Computed values

According to r2SCAN, the 197Au Mössbauer spectrum of CaAu2Sb (Fm-3m) has a quadrupole splitting (Au) of 0.00 mm/s.

At the r2SCAN level, the Mössbauer signal from 197Au nuclei in InZnAuLa (F-43m, No. 216) shows a quadrupole splitting (Au) of 0.00 mm/s.

At the r2SCAN level, the Mössbauer signal from 197Au nuclei in potassium auride (KAu) (Pm-3m, No. 221) shows a quadrupole splitting (Au) of 0.00 mm/s.

According to r2SCAN, the 197Au Mössbauer spectrum of CaLaCuAu (F-43m) has a quadrupole splitting (Au) of 0.00 mm/s.

According to r2SCAN, the Mössbauer signal from 197Au nuclei in AuPd3B (Pm-3m, No. 221) has a quadrupole splitting (Au) of 0.00 mm/s.

According to r2SCAN, the 197Au Mössbauer spectrum of ScAu2Al (Fm-3m) has a quadrupole splitting (Au) of 0.00 mm/s.

At the r2SCAN level, the Mössbauer signal from 197Au nuclei in InAuAg2 (F-43m, No. 216) shows a quadrupole splitting (Au) of 0.00 mm/s.

At the r2SCAN level, the Mössbauer signal from 197Au nuclei in AuNi4Dy (F-43m, No. 216) shows a quadrupole splitting (Au) of 0.00 mm/s.